Compound & Space group & Method & Diffusion Monte Carlo cohesive energy [eV/atom] & experimental value \\
\hline
cubic Ba2KIO6 & #225 & diffusion Monte Carlo on cohesion (with LDA's fixed nodes) & 4.14 & - \\
Be2Si2As3P & C2 & diffusion Monte Carlo on cohesion (with LDA's fixed nodes) & 3.87 & - \\
CaB2C6 & Fmm2 & diffusion Monte Carlo on cohesion (with LDA's fixed nodes) & 6.843 & - \\
downeyite (SeO2) & - & diffusion Monte Carlo on cohesion (with LDA's fixed nodes) & 3.32 & - \\
BaSO4 & Pnma & diffusion Monte Carlo on cohesion (with LDA's fixed nodes) & 5.09 & cohesive energy 2929 kJ/mol (298 K, standard enthalpy of atomisation) \\
triclinic ScLi4F7 & #2 & diffusion Monte Carlo on cohesion (with LDA's fixed nodes) & 4.859 & - \\
orthorhombic Al2SiTe & #33 & diffusion Monte Carlo on cohesion (with LDA's fixed nodes) & 3.72 & - \\
CaC5H2O4N2·H2O & P21/c & diffusion Monte Carlo on cohesion (with LDA's fixed nodes) & 5.21 & - \\
hexagonal Mg3BN3 & #194 & diffusion Monte Carlo on cohesion (with LDA's fixed nodes) & 4.66 & - \\
orthorhombic ordered CaSe0.8S0.2 & #71 & diffusion Monte Carlo on cohesion (with LDA's fixed nodes) & 4.55 & - \\
monoclinic Al7BN8 & #8 & diffusion Monte Carlo on cohesion (with LDA's fixed nodes) & 5.83 & - \\
Rb3(CO3)F & R-3c & diffusion Monte Carlo on cohesion (with LDA's fixed nodes) & 4.55 & - \\
tetragonal BeMgSe2 & #122 & diffusion Monte Carlo on cohesion (with LDA's fixed nodes) & 3.72 & - \\
monoclinic HAsO3 & #14 & diffusion Monte Carlo on cohesion (with LDA's fixed nodes) & 3.965 & - \\
alpha-As2Te3 & #12 & diffusion Monte Carlo on cohesion (with LDA's fixed nodes) & 2.592 & cohesive energy 2.64 eV per atom (heats of formation) \\
tetragonal ordered MgTe0.75Se0.25 & #115 & diffusion Monte Carlo on cohesion (with LDA's fixed nodes) & 3.20 & - \\